Computed values

DFT-PBEsol run on ZrO2 (zirconia), (100)-oriented film, about 7 Å thick finished: electron affinity χ = 2.47 eV
revPBE run on α-gallium oxide, (0001)-oriented surface, 9.0 Å film finished: calculated electronic band gap = 3.00 eV [measured: bulk Ga2O3 (α, corundum, R-3c): band gap = 5.1 eV]
DFT-PBEsol run on zinc-blende mercury selenide (F-43m), (110)-oriented surface, 8.7 Å film finished: E_surf = 0.19 J m⁻²
DFT-PBE run on NaZnSb (P4/nmm), Ag substituting for Zn, 1 in 8 (remark: doubtful: it includes the strain energy of another functional's geometry) finished: energy of substitution = 0.00 eV
DFT-PBE run on trigonal Te (P3121) finished: length of lattice vector a = 4.513 Å, c lattice constant = 5.957 Å, D_calc = 6.050 g/cm³, mean NN distance = 2.892 Å, shortest nearest-neighbor distance = 2.892 Å [measured: a = 4.457, c = 5.927 Å (trigonal (A8)), density = 6.23 g/cm³ (A8, X-ray)]
DFT-PBEsol run on zircon-type scandium phosphate (I41/amd) finished: enthalpy of formation = -3.01 eV atom⁻¹
DFT-PBE run on Cu3Au-type PtNi3, (111)-oriented surface, 6.3 Å film finished: E_surf = 1.77 J m⁻²
DFT-r2SCAN run on Zn2C (P42/mnm), (001)-oriented surface, 4.9 Å film finished: mean NN distance = 1.926 Å, slab thickness d between the centres of the outermost atoms = 3.164 Å, shortest nearest-neighbor distance = 1.893 Å